Calculated properties

- amorphous HfO2 between TiN(001) electrodes with 5.2 more O per nm², Ti atom (bonded to 5 O at 1.87 to 2.16 Å and 1 N at 2.04 Å; 3.2 Å from the defect's centre; 2.0 Å into the amorphous HfO2 from the electrode's outer plane) at Al on N's site (0.7 Å outside the electrode's outer plane) in a stack: LAK ΔSCF on r²SCAN geometries (remark: atoms' shifts narrowly missed their lab check; one small model of the interface; the stack has a lower, rebuilt form; includes a wider rearrangement of the stack; atoms move off their sites; a final state screened by an electron from the metal, up to 1 eV under the poorly screened one) XPS binding-energy shift of Ti 2p from the same atom's defect-free value 0.12 eV